Simulation summary

| crystal | case | functional | r_min(O–Se), charge state q = +1 [Å] |
|---|---|---|---|
| ZnSe (zinc(II) selenide) | point defect O_i | r²SCAN | 1.77 |